DFT results

compound; system; functional; remark; initial-state In 1s binding-energy shift (relative to its element's mean in the defect-free film) [eV]; initial-state In 1s binding-energy shift (relative to the same atom without the defect) [eV]
low-density amorphous structure of InGaZnO4 at 5.24 grams per cubic centimetre; "In atom (neighbours O at 2.08, 2.09, 2.21 and 2.31 Å; H at 1.80 Å; nearest metal Zn at 3.15 Å; 1.8 Å from the defect) at an O vacancy holding one H (charge +1; as H on metal; the missing O was bonded to 2 In and 2 Zn; nearest metals In at 2.2 Å, Zn at 2.3 Å, Zn at 3.2 Å, In at 3.3 Å and Ga at 3.5 Å)"; DFT (r2SCAN); "not checked against measurements; a learned potential made the glass; includes a lasting rearrangement of the glass; without the cell's charged background, about 0.2 eV higher per unit of positive charge; with the core hole its sign may differ"; 0.12; 0.01